Calculated properties

We ran LAK on r²SCAN geometries on an O atom (bonded to 2 In and 1 Zn; 3.66 Å from the defect) at interstitial H (charge -1; as a hydroxyl; nearest metals Zn at 2.3 Å, In at 2.5 Å, Zn at 2.5 Å, Zn at 2.7 Å and In at 3.0 Å) in amorphous In-Zn oxide (In:Zn = 1:1) (remark: such values missed their lab check; a learned potential made the glass; it may ionize in a larger cell; metals trap two of the electrons, and in HSE06 such forms are almost never as stable as charge +1; includes a lasting rearrangement of the glass) and found that its nuclear quadrupole coupling constant C_Q of ¹⁷O is 5.13 MHz.
When Na on Al's site in α-Al2O3 in R-3c (charge 0, spin 1, about C1 symmetry, nucleus: Al with 6 O at 1.83 to 2.00 Å, 1.86 Å from the atom with the most spin, mean of 2 alike) is calculated with HSE06 hybrid DFT, the quadrupole coupling constant C$_{Q}$(²⁷Al) is -2.13 MHz, the η$_{EFG}$ is 0.73, the spin density integrated over the atom's Voronoi cell is -0.004 electrons, the PAW-sphere s spin population of the atom is -0.002 electrons and the atomic p spin population ρ$_{p}$ (PAW sphere) is -0.004 electrons.
When an O atom (of a hydroxyl; neighbours In at 2.09 Å (which has 5 O), In at 2.19 Å (6 O); H at 0.985 Å; 0.98 Å from the defect) at interstitial H (charge +1; as a hydroxyl; nearest metals In at 2.5 Å, In at 2.7 Å, In at 2.7 Å, In at 2.9 Å and Ga at 2.9 Å) in amorphous In-Ga-Zn oxide (In:Ga:Zn = 3:2:1) (1 eV broadening, energy scale calibrated to ZnO's measured peak) is calculated with r²SCAN with a full core hole (remark: not checked against measurements; a learned potential made the glass), the O K-edge XANES peak height (absolute cross section, peak 1 of 2) is 1.38 Mb and the maximum cross-section σ$_{max}$ of O K-edge absorption peak 2 of 2 is 0.34 Mb.
When the homogeneous gas-phase protolytic reaction between Hf(NH$_{2}$)$_{3}$I and NH$_{3}$ producing Hf(NH$_{2}$)$_{4}$ and HI is calculated with ωB97X-D3(BJ), the Δ$_{r}$S(298 K, 1 bar) is 7.3 J/(mol K) and the ΔZPE of reaction is -15.3 kJ/mol.
When a defect pair of Ga at the Al position and Li at the Al position (GaAl–LiAl) in wurtzite AlN in P6$_{3}$mc (charge 0, spin 1, about Cs symmetry, nucleus: Al with 4 N at 1.87 to 1.91 Å, 4.62 Å from the atom with the most spin, mean of 2 alike) is calculated with HSE06 hybrid DFT, the quadrupole coupling constant C$_{Q}$(²⁷Al) is 5.17 MHz, the η$_{EFG}$ is 0.50, the spin density integrated over the atom's Voronoi cell is -0.003 electrons, the PAW-sphere s spin population of the atom is -0.003 electrons, the atomic p spin population ρ$_{p}$ (PAW sphere) is -0.005 electrons and the N$_{d}$↑ − N$_{d}$↓ in the atom's PAW sphere is 0.003 electrons.
When the reactant complex of the gas-phase insertion Pt(CH3)2(CO)2 + SiF2 → Pt(SiF2CH3)(CH3)(CO)2 (singlet) is calculated with ωB97X-D3(BJ), the entropy relative to the separated reactants at 298 K and 1 bar is -152.5 J/(mol K) and the Hirshfeld charge of the first reactant fragment is 0.23 e.
We ran PBEsol ΔSCF on r²SCAN+rVV10 geometries on an I atom (in H2ISi; bonded to Si) of reacted SiH2I2 (split into H2ISi (on N) and I (with no bond to the surface)) on (NH$_{2}$ + H)/Si(100)-(2×1) (one pair per dimer, all NH$_{2}$ on one side of the row) (adsorbate coverage of 0.85 per nm²) (remark: not checked against measurements; other products may be lower) and found that its I 3d5/2 core-level shift (CLS) from the line of I bound to Si in gas-phase SiH$_{2}$I$_{2}$ is -1.82 eV.
We ran ωB97M-V/SMD//B3LYP-D4 on the aqueous cleavage of the In-P bond of In(OH)2(H2O)-PH2 (a cluster model of InP) by acetic acid (3 further explicit waters, etchant at 1 mol/L, a path on which the metal first binds the new group) (remark: this method missed its lab check; includes the metal's uptake of water; the metal may hold too few waters) and found that its G(reactant complex) − G(separated reactants) at 25 °C is -21.3 kJ/mol, its ΔG‡(TS1) vs. separated reactants (In–O formation, 25 °C) is -7.2 kJ/mol, its relative Gibbs energy of intermediate 1 (bond intact, new group other than H2O on the metal center, 25 °C, separated reactants = 0) is -35.8 kJ/mol, its Gibbs free energy of TS2 (In–O bond formation) relative to the separated reactants at 25 °C is -35.5 kJ/mol, its relative Gibbs energy ΔG of INT2 (bond uncleaved, incoming non-water group bound to the metal, 25 °C, separated reactants as zero) is -44.3 kJ/mol and its G$_{rel}$ of the 3rd TS (H transfer, T = 25 °C, zero at separated reactants) is 53.8 kJ/mol.
We ran TASK on r²SCAN+rVV10 geometries on an orthorhombic (Pca2_1) HfO$_{2}$(111) ferroelectric capacitor with Ru(0001) electrodes at zero bias (6 cation planes thick, hcp Ru strained to fit the film, abrupt single-domain model, polarization counted from cubic fluorite, with 1/2 H added for each outermost cation at its top interface, at the bottom electrode) (remark: the same calculation in r2SCAN+rVV10 missed its lab check; includes any change in the interface's bonding) and found that its switching-induced shift of the electron injection barrier (P away from minus toward the electrode) is -0.24 eV.
When a surface O atom (bonded to In, and to Ti of the adsorbate; 0.6 Å above the adsorbate-free surface's top heavy atom) beside the adsorbed product of the step O-H* + Ti(OiPr)4 → O-Ti(OiPr)3* + iPrOH on hydroxylated (111) surface of bixbyite-type In$_{2}$O$_{3}$ with a bridging OH coverage of 3.4 nm⁻² (adsorbate coverage of 0.56 per nm²) is calculated with r²SCAN+rVV10 (remark: the product may have lower forms), the O–In bond length is 2.13 Å and the surface–adsorbate O–Ti bond length is 1.70 Å.
When the N_O defect near the interface of SiO$_{2}$ with the polar faces of GaN (interface 1 between GaN (Ga face, (0001)) and amorphous SiO$_{2}$, 0.7 Å into the SiO$_{2}$, mixed site with 2 Ga and 1 Si neighbours) is calculated with HSE06 hybrid DFT (remark: one site in one model; this method missed its lab check), the effective correlation energy U for defect charge q = 0 is 1.14 eV.
When an α-In2Se3-type monolayer of AlInS2Se (S-Al-Se-In-S from the bottom) (the polar form is the one with its fourfold metal below, in a form with sixfold metals and the middle anion centred (AbCaB), on the polar form's lattice) is calculated with GGA-PBEsol (remark: not checked against measurements), the energy relative to the polar phase is -21.92 meV per 5-atom cell.
When gaseous Mg(C14H29N2Si)2 (C14H29N2Si has SMILES C[Si](C)(CN1CCCCC1)[N-]C1CCCCC1) (from the crystal with space group P2/c, 4 formula units per primitive cell) is calculated with rev-vdW-DF2, the dipole moment μ is 3.86 D and the average magnesium–nitrogen bond length is 2.123 Å.
We ran rev-vdW-DF2 on the band of the C-C stretch of CH3 bonded to C (2 modes per cell) at the reacting site after the step ZnEt2 → ZnEt* + Et* on bare Mo(110) (1.1 nm² cell) (remark: the product may have lower forms) and found that its average interatomic distance in the bonds that stretch is 1.526 Å.
When NiH(tmeda)Cl adsorbed on Al-terminated NiAl(100) (tmeda: tetramethylethylenediamine) is calculated with r²SCAN+rVV10//rev-vdW-DF2 (remark: the same calculation in rev-vdW-DF2 missed its lab check), the ΔE$_{f}$ (vs. Ni(s), CH$_{4}$(g), NH$_{3}$(g), HCl(g), H$_{2}$(g)) is 1.32 eV.
We ran r²SCAN+rVV10 on a top Mg atom (originally bonded to 5 F) carrying 2 acnac (the surface has 2 F fewer; acnac = 4-iminopent-2-en-2-olate) on MgF$_{2}$ surface with (110) orientation (surface area of 1.58 nm² per cell) (remark: a state may be metastable) and found that its Bader charge of the Mg atom is 1.78 e, its total Bader charge of the ligands is -1.71 e, its Mg atom outward displacement is 0.20 Å, its minimum Mg-surface bond length is 1.97 Å and its number of bonds anchoring the magnesium atom to the surface that remain is 4.
We ran r2SCAN meta-GGA on an ordered alloy with Bi substituting for 1 of 16 Ge atoms in Ge in Fd$\bar{3}$m (cell formula Ge$_{15}$Bi, SG F$\bar{4}$3m, charge 0, tensile axis [111], other σ$_{ij}$ = 0) and found that its ε$_{trans}$ (⊥ load, ⊥ [1$\bar{1}$0]) at ε$_{axial}$ = +11.9% is -1.9 %.
We ran rev-vdW-DF2 on the band of the bend of OH bonded to Ga and In (the higher in wavenumber of 2 such; one mode per cell) at the reacting site after the step O-Si(SiCl3)Cl2* + H2O → O-Si(SiCl3)Cl(OH)* + HCl (earlier: Si2Cl6 binds at O-H and loses Cl as HCl; SiCl3 = trichlorosilyl) on amorphous InGaZnO4 with 6.9 OH per nm² (1.2 nm² cell) (remark: such values missed their lab check in r2SCAN+rVV10; one small patch, and a learned potential made the glass; the product may have lower forms) and found that its harmonic wavenumber is 937 1/cm.
We ran r²SCAN on r²SCAN+rVV10 geometries on an F atom (bonded to Al of the surface; one of 3 alike) of reacted SF6 (split into F3S (with no bond to the surface) and 3 × F (on Al)) on bare Al(111) (coverage 0.91 per nm²) (remark: other products may be lower) and found that its net Bader charge of the fluorine atom in the ground state is -0.88 e, its Bader charge on F in the core-hole state, including the charge of the hole is -0.09 e, its adsorbate's uptake of Bader electrons in response to core ionisation (overstates the charge transfer) is 0.41 and its difference between the highest and lowest initial-state F 1s shifts of like atoms is 0.50 eV.
We ran r2SCAN meta-GGA on vacancy-mediated Ta diffusion in RhAl in Pm$\bar{3}$m (Rh-site substitutional–vacancy pair, vacancy also on the Rh site) (remark: this method missed its lab check; an upper bound) and found that its activation energy of diffusion at a fixed vacancy concentration is 3.53 eV.
When reacted CF4 (split into CF2 (on N) and 2 × F (on Si)) on clean β-Si$_{3}$N$_{4}$(0001) surface (adsorbate coverage of 0.67 per nm²) is calculated with r²SCAN on r²SCAN+rVV10 geometries (remark: the surface is metastable, as it has a lower form; other products may be lower), the adsorbate-induced vacuum level shift relative to the adsorbate-free surface is 0.12 eV.
We ran rev-vdW-DF2//r²SCAN+rVV10 on the reaction Ga* + Cl* + Hdmae(g) → Ga(dmae)* + HCl(g) (dmae = 2-dimethylaminoethoxide) at a top Ga atom (originally bonded to 3 N and 2 Cl) on (0001) surface of GaN with an Cl : top-Ga ratio of 3 : 4 (surface area of 1.05 nm² per cell) (remark: not checked against measurements; the polar slab has an unscreened field) and found that its energy of reaction for ligand uptake is 0.15 eV.
We ran binary-encounter-Bethe (BEB) theory on G0W0 levels//ωB97X-D3(BJ) on gaseous GaMePh (name: methyl(phenyl)gallium) (remark: not checked against measurements) and found that its Maxwellian-averaged ionization rate coefficient at an electron temperature of 2 eV is 1.1e-15 m³/s, its Maxwellian-averaged ionization rate coefficient at an electron temperature of 3 eV is 6.7e-15 m³/s, its Maxwellian-averaged ionization rate coefficient at an electron temperature of 5 eV is 3.5e-14 m³/s and its Maxwellian-averaged ionization rate coefficient at an electron temperature of 10 eV is 1.6e-13 m³/s.
When La/V-codoped ZrO$_{2}$ in the antipolar Pbca phase, 3.12 cation% La and 3.12 cation% V (σ = 0, single SQS configuration, Zr$_{30}$LaVO$_{64}$) is calculated with r²SCAN+rVV10 (remark: not checked against measurements), the ΔE vs. Pca2_1 is -6.6 meV per formula unit.